compound & symmetry & system & method & remark & magnetic moment per atom [μB per atom] \\
\hline
tetragonal FeO$_6$PbSr$_2$ & I4/m & - & HSE06 & not the ground state & 0.40 \\
triclinic C$_{30}$H$_{15}$IN$_9$ & P1 & - & r²SCAN+D3(BJ) & - & 0.02 \\
orthorhombic Co$_5$Ni$_3$Pt$_2$ & Amm2 & - & optPBE-vdW & - & 1.12 \\
monoclinic Sn2MoHfSe8 & C2/m & - & rev-vdW-DF2 & - & 0.05 \\
tetragonal Ag$_7$Co$_5$Cu$_2$ & P4/mmm & - & BEEF-vdW & - & 0.60 \\
YTiH6 & Fm-3m & - & revTPSS & - & 0.12 \\
monoclinic MoNbSe$_8$Ti$_2$ & Cm & - & r2SCAN & - & 0.09 \\
orthorhombic Al$_3$Mn$_2$Pt & Pmmm & +−+− spin arrangement & PBEsol & - & 0.00 \\